Calculated properties

Q: What does r²SCAN+rVV10 give for a surface Ni atom (bonded to H, 6 Al and 4 Ni, and to Si of the adsorbate; level with the adsorbate-free surface's top heavy atom; one of 2 alike) beside intact adsorbed SiH3(NiPr2) on bare NiAl(110) (coverage 1.08 per nm²) (remark: partly dissociated, with a bond stretched by over 18%)?
A: The d(Ni–H) is 1.55 Å, the shortest Ni-Al bond distance is 2.51 Å, the max. Ni-Al bond distance is 2.56 Å, the smallest bonded Ni–Ni distance is 2.80 Å, the largest bond length d(Ni–Ni) is 2.95 Å and the Ni–Si bond length to the adsorbate is 2.32 Å.